{"compound": "GeO8Zr3", "space_group": "I-42m, tetragonal", "system": "Re_Ge defect, 1 out of 4", "method": "DFT-PBEsol", "net μ_spin per cell [Bohr magnetons]": 1}
{"compound": "TaNbWMo", "space_group": "F-43m", "system": "(110) surface, 9.1 Å film", "method": "DFT-r2SCAN", "electronic density of states near the Fermi level (within about 0.2 eV) [states/eV per atom]": 0.840}
{"compound": "In6S2Se3", "space_group": "C2/m, monoclinic", "system": "neutral V_In defect (next to 3 S), 33-atom cell, chemical potentials of the pure elements", "method": "DFT (LDA)", "remark": "doubtful: it includes the strain energy of another functional's geometry", "defect formation energy [eV]": 0.74}
{"compound": "MoPtPdNi", "space_group": "P4mm", "system": "(110) surface, 3.8 Å film", "method": "HISS+SOC", "remark": "doubtful: it includes the strain energy of another functional's geometry", "surface formation energy [J/m2]": 2.29}